Calculated properties

formula, space group, functional, rigidity modulus [GPa], modulus of elasticity [GPa]
Gd3O12Sb5, I-43m, r²SCAN, 45, 110
CoV, Pm-3m, r²SCAN, 106, 271
AgSr2, C2/m, r²SCAN, 10, 25
SnSb2Te4, R-3m, r²SCAN, 17, 41
Ca2Ni7P4, Pmn21, r²SCAN, 72, 185
Ce3Os, Pnma, r²SCAN, 15, 40
Mg5O6Sr, C2/m, r²SCAN, 94, 231
Al2Fe3Ge, P63/mmc, r²SCAN, 76, 193
CSi3Ti5, P63/mcm, r²SCAN, 120, 288
SeTe2, P63mc, r2SCAN+rVV10, 14, 36
3R β-CuSCN, R3m, r2SCAN+rVV10, 16, 43
Zr3AlO, Pm-3m, r²SCAN, 5, 16
ordered Mg0.25Cd0.25Zn0.5Te, I-42m, r2SCAN+rVV10, 18, 47
yttrium oxyorthogermanate (Y2GeO5), C2/c, r2SCAN+rVV10, 54, 132
BaSSe2, P21, r2SCAN+rVV10, 25, 62
Co6Ge6Li, P6/mmm, r²SCAN, 99, 243